HSE06 ΔSCF on r²SCAN+rVV10 geometries run on Si(100)-(2×1), with one F on each dimer atom, surface Si atom (bonded to 2 F and 2 Si; 1.5 Å below the adsorbate-free surface's top heavy atom) beside intact adsorbed MoO2Cl2, coverage 0.85 per nm² (remark: its lab check passed, but had no case like this; a bond of the surface opens) finished: Si 2p3/2 core ionization energy (relative to the vacuum level of the surface with no adsorbate, calibrated using one experimental peak) = 107.92 eV, E_B(Si 2p3/2) − E_B(substrate Si 2p3/2) = 2.20 eV
PBEsol ΔSCF on r²SCAN+rVV10 geometries run on CH3-terminated amorphous SiO2 (4.1 Si-CH3 nm⁻²), surface Si atom (bonded to 3 O, and to O of the adsorbate; 1.9 Å below the adsorbate-free surface's top heavy atom) beside reacted H2O2 (split into OH (on Si) and CH4O (with CH3 from the slab, with no bond to the surface)), adsorbed at a surface density of 0.69 × 10¹⁴ per cm² (remark: its lab check passed, but had no case like this; one small patch, and a learned potential made the glass; other products may be lower) finished: Si 2p3/2 core ionization energy (relative to the vacuum level of the surface with no adsorbate, calibrated using one experimental peak) = 107.50 eV, E_B(Si 2p3/2) − E_B(substrate Si 2p3/2) = -0.33 eV
r²SCAN ΔSCF on r²SCAN+rVV10 geometries run on clean CoSi2(111) surface with Si–Co–Si trilayer termination, surface Si atom (bonded to 3 Co and 2 Si, and to F of the adsorbate; level with the adsorbate-free surface's top heavy atom; one of 2 alike) beside intact adsorbed TiF4, adsorbed at a surface density of 0.91 × 10¹⁴ per cm² (remark: its lab check passed, but had no case like this) finished: silicon 2p3/2 electron binding energy below the Fermi level after calibration against a single experimental peak = 99.83 eV, E_B(Si 2p3/2) − E_B(substrate Si 2p3/2) = 0.44 eV, initial-state component of the Si 2p3/2 binding energy shift with respect to the substrate line = 0.41 eV, core-hole screening contribution to the Si 2p3/2 BE shift relative to the substrate signal = 0.03 eV
HSE06 ΔSCF on r²SCAN+rVV10 geometries run on amorphous Al2O3 with 7.2 OH per nm², Si atom (bonded to 2 H and I, and to O of the surface) of intact adsorbed SiH2I2, coverage 0.90 per nm² (remark: its lab check passed, but had no case like this; one small patch, and a learned potential made the glass; the surface is metastable, as it has a lower form; partly dissociated, with a bond stretched by over 18%; a bond of the surface opens) finished: Si 2p3/2 core ionization energy (relative to the vacuum level of the surface with no adsorbate, calibrated using one experimental peak) = 107.26 eV
RPBE ΔSCF on r²SCAN+rVV10 geometries run on bare NiSi(010), in the setting Pnma, whose b is the shortest axis, surface Si atom (bonded to 4 Ni and Si, and to Cl of the adsorbate; 0.1 Å above the adsorbate-free surface's top heavy atom) beside reacted PCl3 (split into Cl2P (on Ni and Si) and Cl (on Si)), coverage 0.89 per nm² (remark: its lab check passed, but had no case like this; the thin slab distorts; the surface is metastable, as it has a lower form; other products may be lower) finished: silicon 2p3/2 electron binding energy below the Fermi level after calibration against a single experimental peak = 99.92 eV, E_B(Si 2p3/2) − E_B(substrate Si 2p3/2) = 0.25 eV
PBEsol ΔSCF on r²SCAN+rVV10 geometries run on β-Si3N4(0001) with 6.0 Si-H and 6.0 NH per nm² (remark: its lab check passed, but had no case like this) finished: interior Si 2p3/2 BE (depth ≈ 3 Å, vs. E_vac, one-point calibration to experiment) = 105.51 eV, interior N 1s BE (depth ≈ 3 Å, vs. E_vac, one-point calibration to experiment) = 401.62 eV
RPBE ΔSCF on r²SCAN+rVV10 geometries run on pristine (001) facet of C54-type TiSi2, surface Si atom (bonded to 2 Si and 4 Ti, and to Si of the adsorbate; 0.1 Å above the adsorbate-free surface's top heavy atom; one of 2 alike) beside reacted SiH2I2 (split into SiH2 (on Si and Ti) and 2 × I (on Ti)), adsorbed at a surface density of 0.64 × 10¹⁴ per cm² (remark: its lab check passed, but had no case like this; the thin slab distorts; the surface is metastable, as it has a lower form; other products may be lower) finished: silicon 2p3/2 electron binding energy below the Fermi level after calibration against a single experimental peak = 99.24 eV, E_B(Si 2p3/2) − E_B(substrate Si 2p3/2) = 0.16 eV